Calculated properties

Within r2SCAN, Ta2AgCu3 [P3m1, #156] is found to have a crystal density of 12.12 g/cm^3, an average distance from each atom to its closest neighbor of 2.682 Å, a unit-cell edge length a of 2.782 Å, a unit-cell edge length c of 13.49 Å and a mean Ta-site bond distance (CN = 12) of 2.809 Å. Within LDA, Zr2GeSiO8 [C2/m, #12] is found to have a crystal density of 5.421 g/cm^3, an average distance from each atom to its closest neighbor of 1.861 Å, a unit-cell edge length a of 9.157 Å, a length of lattice vector b of 5.987 Å, a unit-cell edge length c of 4.595 Å and a conventional-cell β of 91.23 °. In experiments on SnO2 (P42/mnm), the density is 7 g/cm³ (288 to 298 K). cubic fluorite SnO2 was studied in PBE (remark: doubtful), where its crystal density equals 7.420 g/cm^3. ScBN2 [P-3m1, #164] was studied in PBEsol, where its crystal density equals 4.237 g/cm^3, its average distance from each atom to its closest neighbor equals 1.927 Å, its unit-cell edge length a equals 2.826 Å, its unit-cell edge length c equals 14.24 Å and its mean B-site bond distance (CN = 6) equals 1.909 Å. SiGe [I-4m2, #119] was studied in PBE, where its crystal density equals 4.843 g/cm^3, its average distance from each atom to its closest neighbor equals 2.582 Å, its unit-cell edge length a equals 4.972 Å, its unit-cell edge length c equals 2.793 Å and its mean Ge-site bond distance (CN = 6) equals 2.653 Å. WSnS4 [P-6m2, #187] was studied in rev-vdW-DF2, where its crystal density equals 5.944 g/cm^3, its average distance from each atom to its closest neighbor equals 2.511 Å, its unit-cell edge length a equals 3.379 Å, its unit-cell edge length c equals 12.17 Å and its mean Sn-site bond distance (CN = 6) equals 2.555 Å. Zr2Si2SO7 [Cm] was studied in r2SCAN, where its crystal density equals 4.287 g/cm^3, its average distance from each atom to its closest neighbor equals 1.747 Å, its unit-cell edge length a equals 9.301 Å, its unit-cell edge length c equals 6.099 Å, its conventional-cell β equals 127.7 ° and its average distance from the Zr site to its first coordination shell equals 2.259 Å. Within PBE+D3(BJ), W3MoS8 [Pm, #6] is found to have a crystal density of 7.085 g/cm^3, an average distance from each atom to its closest neighbor of 2.411 Å, a unit-cell edge length a of 5.685 Å, a length of lattice vector b of 3.190 Å, a unit-cell edge length c of 11.68 Å and a conventional-cell β of 90.05 °. Experimentally, Ta (Im-3m) has a density of 16.68 g/cm³ (298 K, from structural data). Within PBEsol, fcc Ta is found to have a crystal density of 16.45 g/cm^3, an average distance from each atom to its closest neighbor of 2.956 Å, a unit-cell edge length a of 4.181 Å and a mean Ta-site bond distance (CN = 12) of 2.956 Å. As measured, Th2Al (I4/mcm) has a density of 9.67 g/cm³ (tetragonal, theoretical density) and a = 7.608, c = 5.839 Å (83 K). Th2Al [I4/mcm, #140] was studied in r2SCAN, where its crystal density equals 9.635 g/cm^3, its average distance from each atom to its closest neighbor equals 3.099 Å, its unit-cell edge length a equals 7.756 Å, its unit-cell edge length c equals 5.628 Å and its mean Al-site bond distance (CN = 10) equals 3.156 Å. Experimentally, MgCO3 (R-3c) has a density of 3.037 g/cm³ (magnesite) and a = 4.632, c = 14.991 Å. magnesite (MgCO3) [R-3c, #167] was studied in PBE, where its crystal density equals 2.900 g/cm^3, its average distance from each atom to its closest neighbor equals 1.462 Å, its unit-cell edge length a equals 4.688 Å, its unit-cell edge length c equals 15.22 Å and its mean Mg-site bond distance (CN = 6) equals 2.131 Å. NaLiCu2Se2 [Immm, #71] was studied in PBEsol, where its crystal density equals 3.490 g/cm^3, its average distance from each atom to its closest neighbor equals 2.396 Å, its unit-cell edge length a equals 5.480 Å, its length of lattice vector b equals 10.12 Å, its unit-cell edge length c equals 10.81 Å and its average distance from the Se site to its first coordination shell equals 2.473 Å. Within PBE+D3(BJ), HfSn3S3Se5 [Pm, #6] is found to have a crystal density of 5.837 g/cm^3, an average distance from each atom to its closest neighbor of 2.623 Å, a unit-cell edge length a of 6.543 Å, a length of lattice vector b of 3.744 Å, a unit-cell edge length c of 11.91 Å and a conventional-cell β of 90.93 °. Cs3Na3O2Br2 [Fmmm, #69] was studied in PBE, where its crystal density equals 3.601 g/cm^3, its average distance from each atom to its closest neighbor equals 2.792 Å, its unit-cell edge length a equals 9.075 Å, its length of lattice vector b equals 10.98 Å, its unit-cell edge length c equals 12.21 Å and its mean Na-site bond distance (CN = 2) equals 2.335 Å. Sc3Y2Al3N8 [Cm, #8] was studied in r2SCAN, where its crystal density equals 4.578 g/cm^3, its average distance from each atom to its closest neighbor equals 2.066 Å, its unit-cell edge length a equals 9.935 Å, its length of lattice vector b equals 4.529 Å, its unit-cell edge length c equals 9.354 Å and its conventional-cell β equals 119.4 °. Hf2GeNbO8 [Amm2, #38] was studied in PBEsol, where its crystal density equals 8.327 g/cm^3, its average distance from each atom to its closest neighbor equals 2.009 Å, its unit-cell edge length a equals 3.549 Å, its length of lattice vector b equals 7.068 Å, its unit-cell edge length c equals 10.35 Å and its mean Ge-site bond distance (CN = 8) equals 2.269 Å. WMo3N4 [P-3m1] was studied in LDA, where its crystal density equals 11.29 g/cm^3, its average distance from each atom to its closest neighbor equals 2.131 Å, its unit-cell edge length a equals 2.820 Å and its unit-cell edge length c equals 22.53 Å. Within PBE, InGaPSb [P3m1, #156] is found to have a crystal density of 4.974 g/cm^3, an average distance from each atom to its closest neighbor of 2.518 Å, a unit-cell edge length a of 4.289 Å, a unit-cell edge length c of 7.066 Å and a mean P-site bond distance (CN = 4) of 2.561 Å. Within PBE, Hg5Zn3S7Se [P3m1, #156] is found to have a crystal density of 6.292 g/cm^3, an average distance from each atom to its closest neighbor of 2.487 Å, a unit-cell edge length a of 4.098 Å, a unit-cell edge length c of 27.27 Å and a mean Hg-site bond distance (CN = 4) of 2.582 Å. Measurements on unstrained LaH2 (fcc, Fm-3m) find a density of 5.14 g/cm³. fluorite-type LaH2 [Fm-3m, #225] (+0.75% strain applied along the [001] axis) was studied in PBEsol, where its crystal density equals 5.333 g/cm^3, its average distance from each atom to its closest neighbor equals 2.424 Å, its shortest H nearest-neighbour distance equals 2.424 Å, its d_max from H to its first coordination shell equals 2.424 Å and its strain averaged over the two transverse directions equals -0.269 %. BaSrPb2O6 [P4/mmm, #123] was studied in PBE, where its crystal density equals 7.588 g/cm^3, its average distance from each atom to its closest neighbor equals 2.329 Å, its unit-cell edge length a equals 4.317 Å, its unit-cell edge length c equals 8.633 Å and its mean Pb-site bond distance (CN = 6) equals 2.159 Å. In the lab, SrNbO3 (Pm-3m) shows a = 4.023 Å (cubic perovskite). Within PBE, cubic SrNbO3 is found to have a crystal density of 5.688 g/cm^3, an average distance from each atom to its closest neighbor of 2.196 Å, a unit-cell edge length a of 4.056 Å and a mean Nb-site bond distance (CN = 6) of 2.028 Å. Within PBEsol, CsRbZrF6 [P-3m1, #164] (ordered P-3m1 structure with 100% unlike-atom pairs) is found to have a crystal density of 4.277 g/cm^3, an average distance from each atom to its closest neighbor of 2.228 Å, a unit-cell edge length a of 6.236 Å and a unit-cell edge length c of 9.768 Å. Within PBEsol, HfRuN2 [P4/mmm, #123] is found to have a crystal density of 12.10 g/cm^3, an average distance from each atom to its closest neighbor of 2.190 Å, a unit-cell edge length a of 3.104 Å, a unit-cell edge length c of 4.380 Å and a mean Ru-site bond distance (CN = 6) of 2.193 Å.